First-principles data

Within r2SCAN+rVV10, an O vacancy near the interface of amorphous HfO2 on monolayer MoS2 (2.1 Å into the amorphous HfO2 from interface 1, total charge 0, reaction: the O vacancy + H2 → 2 H on its cations) (remark: one path at one site in one model; the reactants have a lower arrangement; only H's modes are counted, with one too many at the saddle; not checked against measurements) is found to have a zero-point correction to the forward barrier (with hydrogen) of -0.137 eV, a zero-point correction to the forward barrier (with deuterium) of -0.097 eV, a zero-point correction to the reverse barrier (with hydrogen) of -0.082 eV, a zero-point correction to the reverse barrier (with deuterium) of -0.058 eV, a zero-point correction to the reaction energy (with hydrogen) of -0.054 eV and a zero-point correction to the reaction energy (with deuterium) of -0.038 eV.

Within r2SCAN, a regular Si-O bond near the interface of HfO2/nitrided SiO2 on Si(001) (1.4 Å into the amorphous SiO2 from interface 2, the first interface of SiO2 with HfO2, total charge 0, reaction: Si-O + H2O → Si-OH + H-O) (remark: one path at one site in one model; the reactants have a lower arrangement; only H's modes are counted, with one too many at the saddle; not checked against measurements) is found to have a zero-point correction to the forward barrier (with hydrogen) of 0.002 eV, a zero-point correction to the forward barrier (with deuterium) of 0.002 eV, a zero-point correction to the reverse barrier (with hydrogen) of 0.032 eV, a zero-point correction to the reverse barrier (with deuterium) of 0.023 eV, a zero-point correction to the reaction energy (with hydrogen) of -0.030 eV and a zero-point correction to the reaction energy (with deuterium) of -0.021 eV.

a regular Hf-O bond near the boundary between an amorphous HfO2 layer and its amorphous SiO2 underlayer (model 2) (0.9 Å into the amorphous HfO2 from interface 1, total charge 0, reaction: Hf-O + H2O → Hf-OH + H-O) was studied in r2SCAN (remark: one path at one site in one model; the bonds that change differ from those named; the top is that of another move than the named bonds'; only H's modes are counted, with one too many at the saddle; not checked against measurements), where its zero-point correction to the forward barrier (with hydrogen) equals -0.015 eV, its zero-point correction to the forward barrier (with deuterium) equals -0.011 eV, its zero-point correction to the reverse barrier (with hydrogen) equals -0.016 eV, its zero-point correction to the reverse barrier (with deuterium) equals -0.011 eV, its zero-point correction to the reaction energy (with hydrogen) equals 0.001 eV and its zero-point correction to the reaction energy (with deuterium) equals 0.001 eV.

an O vacancy near the amorphous SiO2/β-Ga2O3(-201) interface (5.1 Å into the amorphous SiO2 from interface 1, total charge 0, reaction: Si-Si + H2 → Si-H + H-Si) was studied in r2SCAN (remark: one path at one site in one model; the reactants have a lower arrangement; only H's modes are counted; not checked against measurements), where its zero-point correction to the forward barrier (with hydrogen) equals -0.008 eV, its zero-point correction to the forward barrier (with deuterium) equals -0.005 eV, its zero-point correction to the reverse barrier (with hydrogen) equals -0.108 eV, its zero-point correction to the reverse barrier (with deuterium) equals -0.077 eV, its zero-point correction to the reaction energy (with hydrogen) equals 0.101 eV and its zero-point correction to the reaction energy (with deuterium) equals 0.071 eV.